amorphous boron magnesium zirconium oxide (B₀.₆Mg₀.₂₂Zr₀.₁₈O₁.₄₈) by r2SCAN with HSE06's shift (remark: a learned potential made the glass) -> calculated Tauc gap 5.74 eV, index of refraction (n) for 633 nm light 1.709